DFT results

When Ti6Ge5 (Ibam, No. 72) (face: (0 1 0), rich: Ge) is calculated with r2SCAN, the γ_(010) (most stable termination, Ge-rich limit) is 1.08 J/m^2.